Crystal	System	Method	Remark	Result
N on O's site in amorphous Ga2O3	at an O site originally bonded to Ga at 1.86 Å, Ga at 1.86 Å, Ga at 1.91 Å	DD-PBE0	a learned potential made the glass; not checked against measurements, and a related check on crystals missed; one site in one model	reaction energy for filling the oxygen vacancy with ½N$_{2}$ (charge state 0 → -1, Fermi level at the CBM, negative if favorable) -1.69 eV; reaction energy for filling the oxygen vacancy with ½N$_{2}$ (charge state +2 → -1, Fermi level at the CBM, negative if favorable) -5.57 eV
fluorine-on-oxygen substitutional defect in amorphous indium-gallium-zinc oxide (In:Ga:Zn molar ratio of 1:1:4)	O site originally coordinated by Ga (1.84 Å), two Zn (1.99 and 2.25 Å) and In (2.18 Å)	DD-PBE0	a learned potential made the glass; not checked against measurements; one site in one model	reaction energy for filling the oxygen vacancy with ½F$_{2}$ (charge state 0 → +1, Fermi level at the CBM, negative if favorable) -4.04 eV; reaction energy for filling the oxygen vacancy with ½F$_{2}$ (charge state +2 → +1, Fermi level at the CBM, negative if favorable) -5.21 eV